Task: estimate the r²SCAN+rVV10 result for the monoclinic P21/c phase of ZrO$_{2}$ with 6.25% of its cations replaced by La, one adjacent cation plane after another along the c axis of the polar phase, and 1.56% of its O atoms removed for charge neutrality (no applied stress or strain, modeled with a Zr$_{30}$La$_{2}$O$_{63}$ cell) (remark: not checked against measurements).
Answer: shortest edge of the pseudocubic cell 5.170 Å, middle edge of the pseudocubic cell 5.260 Å and longest edge of the pseudocubic cell 5.311 Å

Task: estimate the HSE06 result for monoclinic P21/c Hf$_{0.75}$Zr$_{0.25}$O$_{2}$ with uncompensated V_O on 3.12% of the O sites (cell and ions relaxed to zero stress, single Hf$_{24}$Zr$_{8}$O$_{62}$ SQS cell) (remark: not checked against measurements).
Answer: shortest edge of the pseudocubic cell 5.128 Å, middle edge of the pseudocubic cell 5.180 Å and longest edge of the pseudocubic cell 5.294 Å

Task: estimate the r²SCAN+rVV10 result for monoclinic (P21/c) HfO2 with Sc on 18.8% of the cation sites and compensating vacancies on 4.69% of the O sites (stress-free, one quasi-random Hf26Sc6O61 cell) (remark: not checked against measurements).
Answer: shortest edge of the pseudocubic cell 5.120 Å, middle edge of the pseudocubic cell 5.151 Å and longest edge of the pseudocubic cell 5.260 Å

Task: estimate the PBEsol result for iron-doped tetragonal Hf$_{0.5}$Zr$_{0.5}$O$_{2}$ (space group P42/nmc) with Fe on 12.5% of its cation sites and compensating vacancies on 3.12% of its O sites (cell and ions relaxed to zero stress, single Hf$_{14}$Zr$_{14}$Fe$_{4}$O$_{62}$ SQS cell) (remark: not checked against measurements; the tetragonal cell is distorted, and is tetragonal only on average).
Answer: shortest edge of the pseudocubic cell 5.051 Å, middle edge of the pseudocubic cell 5.073 Å and longest edge of the pseudocubic cell 5.135 Å